Computed values

Within GFN1-xTB (tight binding), TiVN (Cmmm) is found to have an energy of mixing ΔE_mix (reference states: Ti2N and V2N, both in space group P42/mnm) of -489.3 meV/atom.